- ZrTi4Mn5 (space group P4/mmm): r²SCAN mean net atomic charge of Zr from Bader analysis 0.85 e, mean net atomic charge of Ti from Bader analysis 1.05 e, mean net atomic charge of Mn from Bader analysis -1.01 e
- La2Co (space group No. 12): r2SCAN+rVV10 mean net atomic charge of La from Bader analysis 0.64 e, mean net atomic charge of Co from Bader analysis -1.29 e
- Ag2BiMnS4 (space group No. 31): r²SCAN mean net atomic charge of Ag from Bader analysis 0.44 e, mean net atomic charge of Bi from Bader analysis 1.30 e, mean net atomic charge of Mn from Bader analysis 1.24 e, mean net atomic charge of S from Bader analysis -0.86 e
- Ti6NbRu5 (space group Immm): r²SCAN mean net atomic charge of Ti from Bader analysis 1.33 e, mean net atomic charge of Nb from Bader analysis -0.17 e, mean net atomic charge of Ru from Bader analysis -1.56 e